First-principles data

Within rev-vdW-DF2 with HSE06 band edges, the Ca_{Ti} defect in tetragonal barium titanate (with the pure elements as reservoirs) (remark: the perfect host is probably unstable at 0 K; not checked against measurements) is found to have a formation energy (EF = Eg/2) of 3.33 eV and a most stable charge state with the Fermi level at midgap of -2 e. Within r2SCAN, an O atom (bonded to 3 In at 2.08 to 2.26 Å) in amorphous In-Ga-Zn oxide (In:Ga:Zn = 3:1:1) (defect-free, quenched sample 5) (remark: such values missed their lab check; a learned potential made the glass) is found to have a NQCC C_Q for ¹⁷O of -4.01 MHz and an asymmetry ηQ of the quadrupole coupling tensor of 0.79. A Si atom (bonded to 3 N at 1.75 to 1.83 Å and 1 Si at 2.57 Å; 1.3 Å from the defect's centre; 3.3 Å into the amorphous Si3N4 from the interface at the N face (000-1) of GaN) at an N vacancy (charge +1; 4.0 Å into the amorphous Si3N4 from the interface at the N face (000-1) of GaN) in a stack of GaN with Si₃N₄ films on its polar faces was studied in PBEsol ΔSCF on HSE06 geometries (remark: atoms' shifts narrowly missed their lab check; one small model of the interface; the frozen core made Si's shifts 12% too large in test molecules), where its Si 2p core-level shift with respect to the mean binding energy in the interior of a-Si₃N₄ without the defect equals -0.40 eV, its Si 2p initial-state shift with respect to the average binding energy in the interior of the amorphous Si₃N₄ without the defect equals 0.05 eV and its final-state contribution to the Si 2p core-level shift relative to the mean line inside defect-free amorphous Si₃N₄ equals -0.45 eV. N on O's site next to Y on Hf's site in HfO2 (space group Pca21) (charge +2, at a 3-fold site of O, C1 symmetry, local vibrational mode: the only one) was studied in HSE06 at r2SCAN's lattice (remark: its lab check passed, but had no case like this), where its mode frequency (harmonic) equals 998 cm-1. Within optB88-vdW//rev-vdW-DF2, H₂/Al-terminated Al₃Ta(110) with an Ta precoverage of 15.8 nm⁻² (1.4 nm² cell) (remark: the same calculation in rev-vdW-DF2 missed its lab check on clean surfaces; an adsorbed state may be short-lived; it may split as it lands) is found to have a binding energy to the surface (negative if bound) of -0.38 eV. Within harmonic transition-state theory on r2SCAN+rVV10//rev-vdW-DF2, the reaction Cu(P(CH3)3)(acac)* → Cu(acac)* + P(CH3)3* on Al-terminated θ-CuAl2(001) precovered with 15.9 Al per nm² (1.83 nm² cell, acac: acetylacetonate) (remark: the same calculation in rev-vdW-DF2 missed its lab check on clean surfaces' barriers; an adsorbed state may be short-lived; may be too fast, as any rise to the separated fragments isn't counted) is found to have a log10 of the forward rate coefficient in s⁻¹ at 200 °C of 8.4, a log10 of the forward rate coefficient in s⁻¹ at 300 °C of 9.5 and a log10 of the forward rate coefficient in s⁻¹ at 400 °C of 10.2. Within r2SCAN, a freestanding (110) thin film (t = 1.18 nm) of orthorhombic hafnium disilicide (space group Cmcm) (20 atomic layers, both faces Si-terminated and cut 0.38 Å above the next Si layer, 300 K, current along [001], by projection on atomic spheres) is found to have a layer-resolved ballistic conductance fraction (layer 1 from the top, Si plane) of 7.0 %, a layer-resolved ballistic conductance fraction (layer 2 from the top, Si plane) of 4.4 %, a layer-resolved ballistic conductance fraction (layer 3 from the top, Si plane) of 5.8 %, a layer-resolved ballistic conductance fraction (layer 4 from the top, Hf plane) of 9.0 %, a layer-resolved ballistic conductance fraction (layer 5 from the top, Hf plane) of 10.1 % and a layer-resolved ballistic conductance fraction (layer 6 from the top, Si plane) of 2.3 %. few-layer MoS₂ (5 layers, stacking order AbA-BcB-AbA-BaB-AcA) (sites lettered from the bottom, anions in capitals) was studied in optB86b-vdW (remark: not checked against measurements; this method probably binds layers somewhat too strongly), where its per-interface interlayer cohesive energy equals 25.25 meV/Å². polar orthorhombic (Pca21) ZrO₂ with La on 3.12% of the cation sites and V on 3.12% of the cation sites (stress-free, one quasi-random Zr30LaVO64 cell, uniform polarization reversal with the polar and spacer layers swapping roles) was studied in r2SCAN+rVV10 (remark: not checked against measurements), where its energy barrier to polarisation reversal, ΔEb equals 22.8 meV per formula unit, its ΔE(reversed − initial), same dopant site occupancy equals -1.1 meV per formula unit and its half the switched polarization along c equals 47.3 μC/cm2. aqueous [Fe(C3H4N2)2(H2O)4]²⁺ (octahedral, quintet, ligand bound by 2 ring N, protonated at ring N ×2; ligand, in any protonation state: pyrazole) was studied in ωB97M-V/SMD//B3LYP-D4 with no outer waters, where its Wiberg bond index between Fe and the ring N of the ligand equals 0.22, its lowest Fe–O(H2O) WBI equals 0.13 and its maximum Fe–OH₂ Wiberg bond index equals 0.15. The Mg_{Si}–Sc_{Si} center in 4H-silicon carbide (4H polytype, charge -1, Cs symmetry) was studied in PBEsol at r2SCAN's lattice (remark: the ground state's spin is unsure), where its interatomic distance d_Mg–C from the defect Mg, averaged over 4 adjacent C atoms equals 2.076 angstrom. the Si₂H₆* → SiH₃SiH₂* + H* reaction on PF₃-precovered (3.1 PF₃/nm²) RuSi(110) of CsCl type with Ru/Si termination (0.97 nm² cell) was studied in harmonic transition-state theory on optB88-vdW//rev-vdW-DF2 (remark: the same calculation in rev-vdW-DF2 missed its lab check on clean surfaces' barriers; an adsorbate has partly split), where its log10(k_rev/s⁻¹) at 300 °C, per site at unit coverages equals 4.5. 2H-MoS2 (P63/mmc) with Cl on 2.08% of the S sites (7.7×10²⁰ cm⁻³) (bulk layered crystal, periodic array of neutral dopants, at the undoped r2SCAN+rVV10 lattice, site symmetry m, no spin-orbit coupling) was studied in LAK on r2SCAN+rVV10 geometries (remark: not checked against measurements), where its calculated undoped host band gap equals 1.080 eV. An ordered monolayer of the phosphonic acid C12H24F3O3P (R-PO(OH)2 → RPO3H* + ½ H2, R = 12,12,12-trifluorododecyl) on bare TiN(100) (3.2 molecules per nm², 2 per cell) was studied in rev-vdW-DF2 (remark: this kind of calculation missed its lab check; such changes were mostly too negative), where its work function change upon coating equals 1.48 eV. Interstitial Fe (Feᵢ) diffusion in theta-alumina (path: the lowest for long-range travel along one line, charge +3) was studied in r2SCAN (remark: not checked against measurements), where its activation barrier for hopping equals 0.64 eV. Within transition-state theory on r2SCAN+rVV10, the reaction Si-O + HCl → Si-Cl + H-O of one molecule with one Si-O bond in amorphous SiOₓ with x = 1.5 (modelled as Si44O66) (at one 1.66 Å bond picked for a low transition state, with the attacked Si bonded to 3 O and 1 Si, and the leaving O to 2 Si at an angle of 121° to the bond) (remark: not checked against measurements; the glass is a bond-switching model; rough, as the saddle's unstable mode wasn't resolved; a higher saddle may lie on the way; no tunnelling or back reaction) is found to have a log₁₀ A (pre-exponential factor A in s⁻¹, with zero-point correction, 25 °C) of 11.3, a log₁₀ k (k in s⁻¹, from the reactant complex, 400 °C) of 8.1, a log10 of the number of reactions per bond per second at 400 °C when equilibrated with the gas at 1 bar of 1.2, a log₁₀ A (pre-exponential factor A in s⁻¹, with zero-point correction, 400 °C) of 12.1, a log₁₀ k (k in s⁻¹, from the reactant complex, 900 °C) of 10.0 and a log10 of the number of reactions per bond per second at 900 °C when equilibrated with the gas at 1 bar of 3.1. rocksalt Al₀.₆₇Sc₀.₃₃N co-doped with 4.17% Hf on the cation sublattice and 4.17% C on the anion sublattice (stress-free, one quasi-random Al30Sc16Hf2C2N46 cell) was studied in r2SCAN+rVV10, where its Bader charge of Al (average) equals 2.52 e, its Bader charge of Sc (average) equals 1.89 e, its Bader charge of Hf (average) equals 2.33 e, its Bader charge of N (average) equals -2.28 e and its Bader charge of C (average) equals -2.67 e. Within RPBE + dilute-defect thermodynamics, an added Ti atom in Ti5Si3 (space group P63/mcm) (having taken the site of one Si, which it pushed off) (remark: not checked against measurements) is found to have an E_f,eff (low T, stoichiometric composition) of 2.52 eV. gaseous CH2I (name: iodomethyl radical) was studied in binary-encounter-Bethe (BEB) theory on G0W0 levels//ωB97X-D3(BJ) (remark: not checked against measurements), where its energy of the electron-impact ionisation cross-section maximum equals 59 eV. Within HSE06, the N_{O}–Zr_{La} center in A-type lanthanum oxide (charge +1, spin 1/2, on the O site with 6 La at a mean 2.73 Å, about C1 symmetry, nucleus: La with 6 O at 2.36 to 2.76 Å and 1 N at 2.81 Å, 2.81 Å from the atom with the most spin) (remark: this charge is never the stable one; the isotropic part lacks core polarization) is found to have an isotropic hyperfine constant a_iso of ¹³⁹La of 18.0 MHz and a b(¹³⁹La) (A∥ = a_iso + 2b) of 14.0 MHz. Within HSE06 on r2SCAN geometries, an O atom (bonded to 4 In; 2.93 Å from the defect) at an O vacancy with one H 2.6 Å away (charge -1; as H on metal; the missing O was bonded to 4 In; the metals nearest to the vacant site are In at 1.8 Å, In at 2.1 Å, In at 2.3 Å, In at 3.0 Å and In at 3.9 Å) in amorphous In2O3 (remark: such values missed their lab check; a learned potential made the glass; it may ionize in a larger cell; metals trap two of the electrons, and in HSE06 such forms are almost never as stable as charge +1) is found to have a NQCC C_Q for ¹⁷O of 3.34 MHz. An ordered monolayer of the amine C12H27N (R-NH2 → RNH2*, R = dodecyl) on bare Al(111) was studied in r2SCAN+rVV10 on rev-vdW-DF2 geometries (remark: this kind of calculation missed its lab check), where its surface coverage that minimizes the energy per molecule (out of 3.63, 4.15 and 4.84) equals 3.63 molecules/nm². The B_{Mg}–F_{O} center in cubic magnesium oxide (space group Fm-3m) (charge -1, spin 1/2, about Cs symmetry, nucleus: O with 5 Mg at 1.98 to 2.06 Å, 3.24 Å from the atom with the most spin) was studied in r2SCAN on HSE06 geometries (remark: in a test radical the isotropic part was over 25% off the all-electron value), where its ¹⁷O isotropic hyperfine coupling constant equals -9.31 MHz and its anisotropic part b of the ¹⁷O hyperfine interaction (A∥ = a_iso + 2b) equals -1.46 MHz. substitutional Ru on the Co sublattice at the Σ9 (221)[1-10] symmetric tilt boundary of CaF2-type CoSi₂ (substituting on the most open Co site, one solute atom per 1.27 nm²) was studied in r2SCAN (remark: not checked against measurements), where its segregation energy relative to a substitutional site in bulk CoSi₂ (negative = favorable segregation) equals -0.80 eV. Within r2SCAN, the Al_{Zn} defect in wurtzite zinc oxide (charge +1, C3v symmetry, local vibrational mode: the 5th highest of 5, in a phonon gap) (remark: its lab check passed, but had no case like this) is found to have a mode frequency (harmonic) of 303 cm-1. Within optB88-vdW//rev-vdW-DF2, NO adsorbed on Ir(111) precovered with 1.9 hfac per nm² (1.61 nm² cell, hfac: hexafluoroacetylacetonate) (remark: the same calculation in rev-vdW-DF2 missed its lab check on clean surfaces; the clean surface's cell may differ in width) is found to have a change in adsorption energy relative to the clean surface (positive = weaker binding) of 0.11 eV. planar-constrained hexagonal h-Al₀.₇₅Sc₀.₂₅N with 8.33% of the cations replaced by Mg and 8.33% by Ti (stress-free, one quasi-random Al28Sc12Ti4Mg4N48 cell) was studied in HSE06 on r2SCAN+rVV10 geometries (remark: not checked against measurements), where its VBM relative to wurtzite, aligned at the anions equals 0.84 eV and its CBM offset from the wurtzite phase with alignment at the anions equals -0.10 eV. Within PBEsol on HSE06 geometries, interstitial Ti in zinc-blende GaAs (space group F-43m) (charge +2, spin 1, about C3v symmetry, nucleus: As with 4 Ga at 2.48 to 2.52 Å and 1 Ti at 2.87 Å, 2.87 Å from the atom with the most spin, mean of 3 alike) is found to have a quadrupole coupling constant e²qQ/h of ⁷⁵As of -24.3 MHz and a net unpaired spin inside the atomic Voronoi polyhedron of 0.067 electrons. The Sc_{Hf}–V_{O} center in HZO (space group Pc) (polar orthorhombic phase, Hf and Zr in alternate (001) planes, charge -1, on the O site with 2 Hf at 2.13 to 2.25 Å and 2 Zr at 2.13 to 2.26 Å) was studied in r2SCAN (remark: such values missed their lab check), where its O 1s binding energy shift relative to defect-free bulk in the initial-state approximation (single atom 2.0 Å from the defect centre) equals -0.27 eV, its average change in oxygen 1s binding energy from its perfect-crystal value for 2 atoms 2.1 Å from the defect center (initial-state approximation) equals -0.30 eV, its initial-state O 1s ΔBE referenced to the defect-free host (1 atom, distance to defect center 2.9 Å, algebraic minimum over 2 nonequivalent sites at that distance) equals -0.27 eV, its initial-state chemical shift of the oxygen 1s binding energy, referenced to the perfect lattice, for the atom with the higher value of 2 distinct kinds lying 2.9 Å from the centre of the defect equals -0.03 eV, its O 1s binding energy shift relative to defect-free bulk in the initial-state approximation (single atom 3.0 Å from the defect centre) equals -0.32 eV and its O 1s binding energy shift relative to defect-free bulk in the initial-state approximation (single atom 3.1 Å from the defect centre) equals -0.12 eV. Within r2SCAN, an O atom (bonded to 3 In and 1 Ga at 1.91 to 2.30 Å) in non-crystalline In-Ga oxide of metal composition In:Ga = 2:1 (defect-free, quenched sample 6) (remark: such values missed their lab check; a learned potential made the glass) is found to have a NQCC C_Q for ¹⁷O of -2.25 MHz and an asymmetry ηQ of the quadrupole coupling tensor of 0.81. Within HISS, the B_{Si}–Se_{Si} center in silicon-I (net spin 0 μB at charge +1 and 1 μB at charge 0) (remark: such values missed their lab check) is found to have an E(q = +1, Req of q = 0) − E(q = +1, Req of q = +1) of 0.03 eV, a HR factor, q = +1, starting at the q = 0 geometry of 1.3, an effective phonon frequency ħΩ for charge state +1 in the +1/0 configuration coordinate diagram of 25 meV, an E(q = 0, Req of q = +1) − E(q = 0, Req of q = 0) of 0.03 eV, a HR factor, q = 0, starting at the q = +1 geometry of 1.2 and an effective phonon frequency ħΩ for charge state 0 in the +1/0 configuration coordinate diagram of 24 meV. Within r2SCAN, an O atom (bonded to 1 In and 3 Zn at 1.97 to 2.15 Å) in non-crystalline In-Zn oxide of metal composition In:Zn = 1:5 (defect-free, quenched sample 5) (remark: such values missed their lab check; a learned potential made the glass) is found to have a NQCC C_Q for ¹⁷O of -2.10 MHz and an asymmetry ηQ of the quadrupole coupling tensor of 0.60.